Calculated properties

With r²SCAN+rVV10, we obtain for an individual Cu adatom on Ru(0001) at +1.5% (tensile) in-plane biaxial strain a shortest interatomic distance to Ru at the top of the lowest hopping barrier of 2.43 Å, a height above the topmost atom of the clean surface at the saddle point of the lowest-barrier hop of 1.95 Å, a QTAIM (Bader) charge at the saddle point of the lowest-barrier hop of 0.06 e and a magnitude of the adatom's Hirshfeld spin moment at the transition state of the lowest-barrier hop of 0.00 μ_B.